{"formula": "CaAuP", "sg": "F-43m", "xc": "r2SCAN meta-GGA", "density [g/cm³]": 6.73, "cohesive energy [eV/atom]": 3.66, "states at Fermi level [per eV per atom]": 0.01}
{"formula": "RbCu2VS4", "sg": "Ama2", "xc": "LAK", "calculated excess of the least direct gap over the band gap in LAK [eV]": 0.12}
{"formula": "Ti2O3", "sg": "C2/c", "xc": "r²SCAN+U", "largest atomic moment [μB]": 0.64, "magnetisation [T]": 0.00, "lead of parallel spins over the best other order [meV per magnetic atom]": -120}
{"formula": "V2ZrCeGe2", "sg": "No. 11", "xc": "DFT (PBE)", "energy of formation [eV per atom]": -0.55}